When CrO4Pd in I4_1md, tetragonal is calculated with DFT-HSE06 (remark: doubtful), the theoretical band gap Eg is 0.70 eV.